Crystal & System & Method & Remark & Segregation-induced change in GB specific resistance [fΩ m²] & Specific resistance [fΩ m²] & R̄ [%] & Landauer G/A [×10¹⁵ S/m²] \\
\hline
B-doped Σ5 (001) twist grain boundary of bcc Mo & interstitial site, solute coverage 2.01 atoms/nm² & LAK + Landauer transport & the same calculation in r2SCAN missed its lab check on pure metals' clean boundaries; may not be converged & 0.2 & 1.39 & 62.4 & 0.4494 \\